* hexagonal Cs3Nb2Cl9 (space group P6_3/mmc), (10-10) facet, outermost layer a half layer of CsCl, subsurface 2 Cl, CsNb, Cl, 2 Cl, Cl, CsNb, 2 Cl and CsCl, from the bulk band edges: DFT-HSE06 conduction band minimum below the vacuum level 3.22 eV
* Be2Ge2As3P (space group C2), (11-1) surface, ending in P over BeGe, from the bulk band edges: DFT-r2SCAN conduction band minimum below the vacuum level 4.38 eV
* orthorhombic LiO3 (space group Imm2), (130) facet, outermost layer O, subsurface LiO, from the bulk band edges: DFT-HSE06 conduction band minimum below the vacuum level 4.88 eV
* MgIn2N2 (space group R-3m), (10-11) surface, ending in In over N, from the bulk band edges: DFT-r2SCAN conduction band minimum below the vacuum level 3.86 eV
* alpha-La2W2O9, (100) facet, outermost layer a half layer of O, subsurface a half layer of O and O, from the bulk band edges: DFT-r2SCAN conduction band minimum below the vacuum level 3.96 eV
* rhombohedral Ag2PtF6 (space group R-3), (0001) facet, outermost layer 3 F, subsurface Ag, from the bulk band edges: r2SCAN+rVV10 conduction band minimum below the vacuum level 5.07 eV
* tetragonal SrSnF4 (space group P4/nmm), (001) facet, outermost layer Sn, subsurface 2 F, from the bulk band edges: DFT-HSE06 conduction band minimum below the vacuum level 1.93 eV
* La3Au3Bi4 (space group I-43d), (211) surface, ending in Au over Bi, from the bulk band edges: DFT-HSE06 conduction band minimum below the vacuum level 3.94 eV
* tetragonal ordered Hf0.5Ti0.5O2 (space group I4_1md), (110) facet, outermost layer 2 O, subsurface HfTi, from the bulk band edges: DFT-r2SCAN conduction band minimum below the vacuum level 4.86 eV
* hexagonal LiMg4Ru2H13 (space group P6_3/mmc), (10-10) facet, outermost layer a half layer of Mg4H6, subsurface 4 H, from the bulk band edges: DFT-r2SCAN conduction band minimum below the vacuum level 1.82 eV
* cubic LiSbF4 (space group P2_13), (210) facet, outermost layer F (out of SbF2), subsurface Sb, F, SbF (out of SbF2) and Li, from the bulk band edges: DFT-HSE06 conduction band minimum below the vacuum level 1.55 eV
* tetragonal CuGaAl4Se8 (space group P-42m), (001) facet, outermost layer a half layer of Cu, subsurface 2 Se, from the bulk band edges: DFT-HSE06 conduction band minimum below the vacuum level 3.81 eV
* rhombohedral Sr7Zr(BO3)6 (space group R-3), (11-20) facet, outermost layer O, subsurface a half layer of Sr and Sr, from the bulk band edges: DFT-HSE06 conduction band minimum below the vacuum level -0.65 eV
* tetragonal Li2La2Ti3O10 (space group I4/mmm), (001) facet, outermost layer a half layer of Li, subsurface O, from the bulk band edges: DFT-r2SCAN conduction band minimum below the vacuum level 3.12 eV
* orthorhombic BaNd2CoO5 (space group Immm), (100) facet, outermost layer BaNd2CoO5, subsurface BaNd2CoO5, from the bulk band edges: r2SCAN+U (remark: 4f levels left out) conduction band minimum below the vacuum level 1.22 eV
* Zn3BeS4 (space group P-43m), (100) surface, ending in half a plane of Zn over 2 S, from the bulk band edges: DFT-HSE06 conduction band minimum below the vacuum level 2.17 eV